Simulation summary

bare Mo(110) surface, surface Mo atom (bonded to H and 10 Mo; level with the adsorbate-free surface's top heavy atom; one of 3 alike) beside reacted HBr (split into Br (on Mo) and H (on Mo)), coverage 0.89 per nm² by r2SCAN+rVV10 (remark: other products may be lower) → molybdenum–hydrogen bond length 2.04 Å, d_min(Mo–Mo) 2.67 Å, largest bonded Mo–Mo distance 3.15 Å